When ZrGeSi4N8 in F-43m is calculated with revPBE (remark: doubtful: it includes the strain energy of another functional's geometry), the formation energy per atom is -0.7 eV/atom. When ScBP<sub>2</sub> in P3m1, no. 156 (on the lattice of AlBP2) is calculated with DFT (LDA), the density of states N(E) averaged over approximately E<sub>F</sub> ± 0.4 eV is 0.424 states/eV per atom. When a 2D form of ordered Zr<sub>0.5</sub>Hf<sub>0.5</sub>SSe is calculated with optB88-vdW, the IP is 6.1 eV. We ran DFT-r2SCAN on Nb<sub>5</sub>HfN<sub>6</sub> in C2/m, no. 12 (-1.2% uniaxial strain along [100]) and found that its density of states N(E) averaged over approximately E<sub>F</sub> ± 0.4 eV is 0.344 states/eV per atom.